{"compound": "initial transition state for cleaving the Si-Si bond of Si(SiH3)2(OH)-SiH3 (cluster model of Si) with aqueous OH⁻", "system": "4 further explicit waters, etchant at 1 mol/L, associative path; at this point: Si-O forms and H transfer", "method": "ωB97M-V/SMD//B3LYP-D4", "Si-Si Wiberg bond order (bond to the leaving group)": 0.96, "intrinsic atomic orbital charge on the central Si [e]": 0.52, "intrinsic atomic orbital charge on the leaving Si [e]": 0.36, "Si-O Wiberg bond order (forming bond)": 0.09}
{"compound": "third transition state in the aqueous cleavage of the Si-Si bond of SiF3-SiH3 (a cluster model of silicon) by HF2⁻ with NH4⁺", "system": "3 further explicit waters, etchant at 1 mol/L, its parts already together, associative path; at this point: Si-Si breaks and H transfer", "method": "ωB97M-V/SMD//B3LYP-D4", "Si-Si Wiberg bond order (bond to the leaving group)": 0.20, "intrinsic atomic orbital charge on the central Si [e]": 2.01, "intrinsic atomic orbital charge on the leaving Si [e]": -0.19}
{"compound": "the second transition state in the aqueous oxidation of the Si-Si bond of SiF-Si at a corner of a ten-atom cage cut from silicon and capped with H, as on a (111) face (a cluster model of silicon) by H2O2 with F⁻", "system": "3 further explicit waters, etchant at 1 mol/L, its parts already together, multistep oxidation; at this point: Si-O forms, Si-Si breaks, O-O breaks and H transfer", "method": "ωB97M-V/SMD//B3LYP-D4", "Si-Si Wiberg bond order (bond to the leaving group)": 0.75, "intrinsic atomic orbital charge on the central Si [e]": 0.84, "intrinsic atomic orbital charge on the leaving Si [e]": 0.15}
{"compound": "the second transition state in the aqueous cleavage of the Si-Si bond of SiHF-Si on an edge of a ten-atom cage cut from silicon and capped with H, as on a (100) face (a cluster model of silicon) by water (helped by H3PO4)", "system": "3 further explicit waters, etchant at 1 mol/L, associative path; at this point: Si-Si breaks", "method": "ωB97M-V/SMD//B3LYP-D4", "Si-Si Wiberg bond order (bond to the leaving group)": 0.10, "intrinsic atomic orbital charge on the central Si [e]": 1.26, "intrinsic atomic orbital charge on the leaving Si [e]": -0.44}
{"compound": "TS1 for aqueous HO2⁻ oxidation of the Si-Si bond in the silicon cluster SiF3-SiH3", "system": "3 further explicit waters, etchant at 1 mol/L, multistep oxidation; at this point: Si-O forms and 2 H transfers", "method": "ωB97M-V/SMD//B3LYP-D4", "Si-Si Wiberg bond order (bond to the leaving group)": 0.93, "intrinsic atomic orbital charge on the central Si [e]": 1.63, "intrinsic atomic orbital charge on the leaving Si [e]": 0.35, "Si-O Wiberg bond order (forming bond)": 0.22}
{"compound": "the first transition state in the aqueous cleavage of the Si-Si bond of Si(SiH3)(OH)2-SiH3 (a cluster model of silicon) by OH⁻", "system": "4 further explicit waters, etchant at 1 mol/L, associative path; at this point: Si-O forms", "method": "ωB97M-V/SMD//B3LYP-D4", "Si-Si Wiberg bond order (bond to the leaving group)": 0.92, "intrinsic atomic orbital charge on the central Si [e]": 1.08, "intrinsic atomic orbital charge on the leaving Si [e]": 0.31, "Si-O Wiberg bond order (forming bond)": 0.20}
{"compound": "the first transition state in the aqueous cleavage of the Si-Si bond of SiF3-Si(OH)3 (a cluster model of silicon) by HF", "system": "3 further explicit waters, etchant at 1 mol/L, associative path; at this point: Si-F forms, Si-O forms and H transfer", "method": "ωB97M-V/SMD//B3LYP-D4", "Si-Si Wiberg bond order (bond to the leaving group)": 0.81, "intrinsic atomic orbital charge on the central Si [e]": 1.55, "intrinsic atomic orbital charge on the leaving Si [e]": 1.47}